[DFT-r2SCAN] amorphous InGaZnO4 with a low mass density of 4.75 g cm⁻³, Zn atom (bonded to 4 O; 2.73 Å from the defect) at interstitial H (charge -1; as a hydroxyl; nearest metals Ga at 2.5 Å, Zn at 2.7 Å, In at 2.8 Å, In at 3.1 Å and In at 3.1 Å) (remark: such values missed their lab check; a learned potential made the glass; metals trap two of the electrons, and in HSE06 such forms are almost never as stable as charge +1; includes a lasting rearrangement of the glass): quadrupole coupling C_Q of ⁶⁷Zn = -24.9 MHz, field-gradient asymmetry η = 0.75